A (105) slab of Th$_{5}$AsS$_{4}$ in Immm, no. 71 was studied in r²SCAN, where its work function equals 2.3 eV.

Within r2SCAN+rVV10, BaZnSb2 in P4/nmm is found to have a computed band-gap energy of 0.0 eV.

Within r²SCAN, Y2TlPb3 in Amm2 is found to have a mean atomic volume of 28 Å³ per atom.

Ni$_{2}$MgCe$_{2}$ in P4/mbm, no. 127 was studied in r²SCAN, where its calculated density equals 6.88 g/cm³, its E$_{compound}$ − E$_{competing}$ phases equals 64 meV atom⁻¹, its cohesive energy E$_{c}$ equals 4.04 eV atom⁻¹ and its electronic density of states at the Fermi level N(E$_{F}$) equals 1.28 per eV per atom.